Calculated properties

In2GaAs3 (space group I-4m2) by r2SCAN+SOC (remark: The undoped crystal's own electrons and holes change the coefficient by 10 μV/K or more up to 10¹⁹ per cm³ at 600 K and up to 10¹⁹ at 900 K, and the second set's often at heavier doping and lower temperature too. Those values, of which some even have their sign reversed, hang on the gap, and on giving electrons and holes the same relaxation time. r2SCAN usually makes a gap too narrow. HSE06 gives these bands a gap of 0.49 eV) -> undoped carriers of each sign (300 K) 2.3e+16 per cm³, undoped carriers of each sign (600 K) 4.7e+17 per cm³, undoped carriers of each sign (900 K) 1.9e+18 per cm³
NaSnP (space group P6_3mc) by r2SCAN+SOC (remark: The undoped crystal's own electrons and holes change the coefficient by 10 μV/K or more up to 10¹⁹ per cm³ at 900 K, and the second set's often at heavier doping and lower temperature too. Those values hang on the gap, and on giving electrons and holes the same relaxation time. r2SCAN usually makes a gap too narrow. HSE06 gives these bands a gap of 1.04 eV) -> undoped carriers of each sign (600 K) 3.5e+16 per cm³, undoped carriers of each sign (900 K) 9.3e+17 per cm³
Cu2O (space group Cmcm) by r2SCAN+SOC (remark: The undoped crystal's own electrons and holes change the coefficient by 10 μV/K or more up to 10¹⁸ per cm³ at 600 K and up to 10¹⁹ at 900 K, and the second set's often at heavier doping and lower temperature too. Those values, of which some even have their sign reversed, hang on the gap, and on giving electrons and holes the same relaxation time. r2SCAN usually makes a gap too narrow. HSE06 gives these bands a gap of 1.89 eV) -> undoped carriers of each sign (600 K) 3e+17 per cm³, undoped carriers of each sign (900 K) 5.6e+18 per cm³
CuAs3O8 (space group C2/m) by r2SCAN+SOC (remark: The undoped crystal's own electrons and holes change the coefficient by 10 μV/K or more up to 10²⁰ per cm³ at 300 K, up to 10²¹ at 600 K and up to 10²¹ at 900 K, and the second set's often at heavier doping and lower temperature too. Those values, of which some even have their sign reversed, hang on the gap, and on giving electrons and holes the same relaxation time. r2SCAN usually makes a gap too narrow. HSE06 gives these bands a gap of 0.96 eV; The holes are so heavy that they may hop rather than move in bands, which the calculation assumes) -> undoped carriers of each sign (300 K) 1.8e+19 per cm³, undoped carriers of each sign (600 K) 1.2e+20 per cm³, undoped carriers of each sign (900 K) 2.6e+20 per cm³